Calculations on a Ga atom (bonded to 5 O; 3.39 Å from the defect) at an O vacancy with one H 2.1 Å away (charge -1; as H on metal; the missing O was bonded to 3 Ga; the metals nearest to the vacant site are Ga at 1.5 Å, Ga at 1.6 Å, Ga at 2.1 Å, Ga at 3.2 Å and Zn at 3.3 Å) in amorphous Ga-Zn-O with Ga:Zn = 5:1 with LAK on r2SCAN geometries (remark: such values missed their lab check; a learned potential made the glass; metals trap two of the electrons) yield a ⁷¹Ga QCC (C_Q) of 26.5 MHz.
Calculations on a Ga atom (bonded to 4 O at 1.80 to 1.92 Å) in amorphous Ga2O3 (defect-free, quenched sample 5) with r²SCAN (remark: such values missed their lab check; a learned potential made the glass) yield a ⁷¹Ga QCC (C_Q) of 27.6 MHz and a quadrupolar asymmetry of 0.23.
Calculations on a Ga atom (bonded to 4 O at 1.81 to 1.92 Å) (the lower in coupling of 2 such) in amorphous In-Ga-Zn oxide (In:Ga:Zn = 1:4:1) (defect-free, quenched sample 7) with r²SCAN (remark: such values missed their lab check; a learned potential made the glass) yield a ⁷¹Ga QCC (C_Q) of -19.1 MHz and a quadrupolar asymmetry of 0.20.
Calculations on a Ga atom (bonded to 4 O; 3.83 Å from the defect) at an O vacancy (charge 0; the missing O was bonded to 3 In and 1 Ga; nearest metals In at 1.7 Å, Ga at 2.1 Å, In at 2.3 Å, In at 2.4 Å and Ga at 3.0 Å) in amorphous In-Ga-O with In:Ga = 1:2 with LAK on r2SCAN geometries (remark: such values missed their lab check; a learned potential made the glass) yield a ⁷¹Ga QCC (C_Q) of -21.2 MHz.
Calculations on a Ga atom (bonded to 5 O; 3.56 Å from the defect) at interstitial H (charge -1; as H on metal; nearest metals Ga at 1.5 Å, Ga at 2.7 Å, Ga at 2.9 Å, In at 3.2 Å and Ga at 3.3 Å) in amorphous In-Ga oxide (In:Ga = 1:5) with r²SCAN (remark: such values missed their lab check; a learned potential made the glass; usually not the lowest form at this charge; includes a lasting rearrangement of the glass) yield a ⁷¹Ga QCC (C_Q) of -17.3 MHz and a quadrupolar asymmetry of 0.86.
With r²SCAN, we obtain for a Ga atom (bonded to 4 O at 1.80 to 1.87 Å) in amorphous Ga-Zn oxide (Ga:Zn = 2:1) (defect-free, quenched sample 3) (remark: such values missed their lab check; a learned potential made the glass) a ⁷¹Ga QCC (C_Q) of 17.2 MHz and a quadrupolar asymmetry of 0.75.
Calculations on a Ga atom (bonded to 4 O at 1.85 to 1.93 Å) in non-crystalline In–Ga–Zn oxide with [In]:[Ga]:[Zn] = 2:3:1 (defect-free, quenched sample 3) with r²SCAN (remark: such values missed their lab check; a learned potential made the glass) yield a ⁷¹Ga QCC (C_Q) of 23.6 MHz and a quadrupolar asymmetry of 0.48.
With r²SCAN, we obtain for a Ga atom (bonded to 5 O; to 4 O without the defect; 3.60 Å from the defect) at an O vacancy holding one H (charge -1; as H on metal; the missing O was bonded to 3 In and 1 Ga; nearest metals Ga at 1.5 Å, In at 2.4 Å, In at 2.4 Å, In at 2.5 Å and Ga at 3.6 Å) in amorphous In-Ga-O with In:Ga = 1:1 (remark: such values missed their lab check; a learned potential made the glass; it may ionize in a larger cell; metals trap two of the electrons, and in HSE06 such forms are almost never as stable as charge +1) a ⁷¹Ga QCC (C_Q) of 11.5 MHz and a quadrupolar asymmetry of 0.47.
Calculations on a Ga atom (bonded to 4 O at 1.83 to 1.90 Å) in amorphous Ga-Zn oxide (Ga:Zn = 1:1) (defect-free, quenched sample 7) with HSE06 on r2SCAN geometries (remark: such values missed their lab check; a learned potential made the glass; the sign means little, as η is near 1) yield a ⁷¹Ga QCC (C_Q) of 13.6 MHz.